{"formula": "Mg-doped polar orthorhombic HfO2 (Pca2₁) with Mg on 3.12% of cation sites and charge-compensating vacancies on 1.56% of O sites", "case": "(001) film at +1% biaxial strain, one quasi-random Hf31MgO63 cell", "xc": "r2SCAN+rVV10", "mean Bader charge on Mg atoms [e]": 1.77, "mean Bader charge on Hf atoms [e]": 2.73, "mean Bader charge on O atoms [e]": -1.37}
{"formula": "antipolar orthorhombic (Pbca) Hf0.5Zr0.5O2 doped with 3.12 cat.% Mg, charge-compensated by oxygen vacancies on 1.56% of the O sites", "case": "clamped to the polar phase's (111) plane at -1% biaxial strain, in its own lowest orientation, one quasi-random Zr16Hf15MgO63 cell", "xc": "r2SCAN+rVV10", "mean Bader charge on Mg atoms [e]": 1.77, "mean Bader charge on Hf atoms [e]": 2.72, "mean Bader charge on Zr atoms [e]": 2.69, "mean Bader charge on O atoms [e]": -1.36}